Computed values

[HSE06] LiLaTe2 in R-3m: computed band gap = 1.59 eV
[r²SCAN] Ru3 Ti2 Zr1 in Cmmm, No. 65: computed band gap = 0.00 eV
[HSE06] Tl3TaS4 in I-43m: computed band gap = 3.27 eV [measured: band gap = 2.6 eV]
[r2SCAN+rVV10] Ca1 Hf1 Li2 Mg2 N4 in P-3m1, No. 164: computed band gap = 1.28 eV
[HSE06] B2 C2 Mg1 in Pbcn, No. 60: computed band gap = 1.71 eV
[r2SCANh] MgHfN2 in I41/amd: computed band gap = 1.81 eV
[HSE06] Cu2 O11 Pa4 in C2/c, No. 15: computed band gap = 3.48 eV
[HSE06] Mn1 O28 Sn2 V8 W1 in P-1, No. 2: computed band gap = 1.31 eV
[r²SCAN] NbMo3Co4Si4 in P1: computed band gap = 0.00 eV
[r²SCAN] Al2 Li1 N6 Ta1 W2 in Cmcm, No. 63: computed band gap = 0.75 eV
[HSE06] O6 Pb1 Si1 Te1 in P312, No. 149: computed band gap = 3.83 eV
[r²SCAN] Gd3Be2AlO8 in P21/c: computed band gap = 4.43 eV